Computed values

* B4 In1 Sb5 (Cm), neutral Sb vacancy (next to 2 B), 30-atom cell, from the pure elements: r²SCAN defect formation enthalpy ΔH_f 0.76 eV
* ordered CdS₀.₃₇₅Se₀.₆₂₅ (P3m1), neutral Se vacancy (site 1 of 5), 48-atom cell, from the pure elements: PET-OMAD-S+D3(BJ) (machine-learned potential) defect formation enthalpy ΔH_f 2.43 eV
* RhPt2Ni2Al5, (110) film, about 8 Å thick (on the ordered crystal's own axes), with Co for the outermost Pt: PBEsol vacuum work function 4.82 eV
* Br5 Cl1 Cs2 Ir1 (I4mm): PBEsol bulk modulus B 12 GPa
* Zr6MnSn2 (P-62m): r²SCAN unit cell dimension a 8.020 angstrom, unit cell dimension c 3.470 angstrom
* molybdenum nickel silicide MoNiSi (Pnma), (100) face, 6.0 Å film: r²SCAN+rVV10 vacuum work function 4.86 eV
* Ca₂Pd₂Bi intermetallic (C2/c), (010) face, 8.5 Å film: PBEsol E_surf 0.81 J/m2
* La3W2N6 (I4/mmm), neutral La vacancy (9-fold site), 33-atom cell: HSE06 N(E) within ~0.4 eV of E_F 0.236 states/eV per atom
* Mg₂ScZn intermetallic (I4/mmm), (100) face, 11.3 Å film: r²SCAN E_surf 1.16 J/m2
* Ba1 Se2 Te1 (C2/c), neutral Ba vacancy, 32-atom cell: HSE06 calculated max. energy gap near E_F 0.850 eV, calculated gap between the highest occupied and lowest unoccupied levels 0.000 eV
* manganese aluminum(110) surface (Pm-3m), 18.5 Å film: PBEsol+DMFT max. long-lived d moment (PM state) 3.496 μ_B, max. instantaneous d moment 3.633 μ_B
* gold tin antimonide Au₂Sn₂Sb (Cmc2₁): PET-OMAD-S (machine-learned potential) isotropic shear modulus μ (Hill approximation) 15.18 GPa, VRH Young's modulus 42.01 GPa, ν (Hill average) 0.384, longitudinal sound speed in the polycrystalline material 2.905 km/s, polycrystalline shear wave velocity 1.262 km/s, Debye temperature from elastic constants 142.8 K
* barium gold germanide BaAuGe (P-6m2), (11-20) face, 6.7 Å film: HSE06 calculated VBM–CBM gap 0.00 eV
* TaNbW2 (P4/mmm), (110) surface, 11.3 Å film: r²SCAN+SOC N(E) within ~0.2 eV of E_F 0.779 states/eV per atom
* YScAl2N4 (R3m): PET-OMat-S (machine-learned potential) C44 125.3 GPa, ν (Hill average) 0.236, longitudinal sound speed in the polycrystalline material 8.774 km/s, polycrystalline shear wave velocity 5.159 km/s, Debye temperature from elastic constants 771.3 K
* SrBi2O4 (C2/m), Br substituting for O (site 3 of 4), 1 in 16: LDA (remark: doubtful: it includes the strain energy of another functional's geometry) energy of substitution 2.47 eV
* chalcopyrite silver aluminum telluride, B-on-Al substitution, 1 in 8: r²SCAN unit cell dimension a 6.338 angstrom, unit cell dimension c 11.90 angstrom, mean dopant–neighbour distance over the 4 closest atoms 2.324 angstrom, volumetric strain based on volume per atom -2.774 %
* hafnium copper silver germanide Hf₄Cu₃AgGe₈ (I-42m): PET-OMAD-S (machine-learned potential) polycrystalline shear wave velocity 2.510 km/s, Debye temperature from elastic constants 328.7 K
* VCoPtPd intermetallic (I-4m2), (100) face, 3.7 Å film: r²SCAN (remark: doubtful) vacuum work function 4.94 eV
* CrRh4Ga3 (R-3m), neutral Ga vacancy (14-fold site), 32-atom cell: r²SCAN+rVV10 N(E) within ~0.4 eV of E_F 0.452 states/eV per atom, near-E_F spin polarization 54.72 %, net spin magnetic moment per cell 12.05 μ_B, largest atomic spin magnetic moment 2.945 μ_B
* Pt₅Cu₇ intermetallic (Cmmm): r²SCAN+rVV10 (remark: doubtful: it includes the strain energy of another functional's geometry) formation enthalpy -0.10 eV/atom
* Au2Ag3Cu2 (Cmmm), (110) surface, 12.0 Å film: HSE03 calculated VBM–CBM gap 0.00 eV
* IrRh3 (Pm-3m), (111) surface, 10.9 Å film: HSE12s calculated VBM–CBM gap 0.00 eV
* sodium actinium yttrium sulfide Na₂AcYS₄ (P2/m), neutral S vacancy (next to 1 Ac, 3 Na and 2 Y), 32-atom cell: r²SCAN mean outward displacement of first-shell atoms from the defect site 0.004 angstrom, maximum atomic displacement in the host lattice 0.061 angstrom